| compound | space group | case | theory | result |
|---|---|---|---|---|
| Fe5B2Ga | I4/mcm | using the Fe5B2Si cell parameters | DFT (PBEsol) | density of states within about 0.4 eV of the Fermi level 0.873 states/eV per atom; spin polarisation near the Fermi level -43.65 %; largest spin moment on one atom 1.921 μB |
| Ne | Fm-3m | pressurized to 4 GPa | r2SCAN+D3(BJ) | shear modulus (Hill average) 10.16 GPa; Young's modulus (Hill average) 27.02 GPa; elastic constant C11 33.64 GPa; elastic constant C12 22.88 GPa; elastic constant C44 15.52 GPa |
| Tl2RuCl2Br4 | C2/m | - | DFT (PBEsol) | volume 27 Å³ per atom |
| CoPtNi2Si5 | Imm2 | +1.5% biaxial strain in the (001) plane | DFT (PBEsol) | density of states within about 0.2 eV of the Fermi level 0.397 states/eV per atom; energy relative to the unstrained cell 3.127 meV/atom; mean in-plane stress, positive in tension 2.568 GPa |